Computed values

r²SCAN gives the (110) surface plane of Au1 C2 Na1 (P4/mmm) (13.1-Å-thick slab) an E_vac − E_CBM of 4.03 eV.
HSE06 gives the (110) surface plane of In2 O7 Ti2 (C2/m) (10.4-Å-thick slab) an E_vac − E_CBM of 3.60 eV.
r²SCAN predicts that the (10-10) surface plane of F6 Ni1 Pb1 (R-3) (4.5-Å-thick slab) has an E_vac − E_CBM of 6.49 eV.
HSE06 gives a 2D sheet of ordered MoS0.5Te1.5 (C2/m) (1L) (remark: doubtful) an E_vac − E_CBM of 4.06 eV.
GGA-PBEsol gives a 2D sheet of Re1 Te2 an E_vac − E_CBM of 3.73 eV.
r²SCAN predicts that the (001) surface of orthorhombic SrSnO3 (Pnma) (8.6 Å film) has an E_vac − E_CBM of 4.36 eV.
r²SCAN gives the (010) surface of La2OS2 (Cmc21) (7.6 Å film) an E_vac − E_CBM of 2.49 eV.
HSEsol gives the (100) surface of Cs2NiH4 (I4/mmm) (6.1 Å film) an E_vac − E_CBM of 1.08 eV.
HSE12s+SOC gives a 2D sheet of C6 Fe1 N6 Sn2 (P-3) (2L) an E_vac − E_CBM of 1.43 eV.
LAK predicts that the (110) surface of FrAt (Pm-3m) (16.5 Å film) has an E_vac − E_CBM of 2.21 eV.
r²SCAN+D3(BJ) predicts that the (11-20) surface plane of Ca1 Ge1 O6 Se1 (P312) (4.9-Å-thick slab) has an E_vac − E_CBM of 3.58 eV.
r²SCAN predicts that the (11-20) surface plane of C2 Si1 Ti1 (R3m) (7.9-Å-thick slab) (remark: doubtful: the cells may differ in a second way, such as a distortion that only some of them made, so their differences needn't come from the stated change) has an E_vac − E_CBM of 3.91 eV.
HSE06 predicts that the (001) surface of MgB4 (Pnma) (7.4 Å film) has an E_vac − E_CBM of 3.49 eV.
r²SCAN gives the (100) surface of KHBr2 (I4/mcm) (3.6 Å film) an E_vac − E_CBM of 1.62 eV.
BLYP gives the (100) surface plane of ordered CdSe0.5Te0.5 (Pmn21) (8.9-Å-thick slab) an E_vac − E_CBM of 3.91 eV.
r²SCAN gives the (11-20) surface plane of Ge1 O6 Pb1 Te1 (P312) (7.7-Å-thick slab) an E_vac − E_CBM of 4.61 eV.
GGA-PBEsol gives the (11-20) surface of CdAl4As4Se (R3m) (6.1 Å film) an E_vac − E_CBM of 4.92 eV.
r²SCAN-L predicts that a 2D sheet of ordered W0.6Mo0.4SSe (Cm) (2L) (remark: doubtful) has an E_vac − E_CBM of 3.83 eV.
HSE12 predicts that the (110) surface plane of ordered Ga0.5Al0.5Bi (I-42d) (9.0-Å-thick slab) has an E_vac − E_CBM of 3.49 eV.
vdW-DF-C09 predicts that the (101) surface plane of scheelite-type CaWO4 (9.5-Å-thick slab) has an E_vac − E_CBM of 1.52 eV.
HSE06 predicts that the (100) surface of HgTl4S2 (P-1) (3.9 Å film) has an E_vac − E_CBM of 2.75 eV.
GGA-PBEsol predicts that the (110) surface plane of Au1 Ba1 Sc1 Te3 (P21/m) (11.5-Å-thick slab) has an E_vac − E_CBM of 3.39 eV.
TM gives the (100) surface plane of ordered In2S1.5Se1.5 (C2) (14.7-Å-thick slab) an E_vac − E_CBM of 5.18 eV.
vdW-DF-C09 predicts that the (110) surface plane of Ba4 O1 P2 (Cmce) (16.2-Å-thick slab) has an E_vac − E_CBM of 0.50 eV.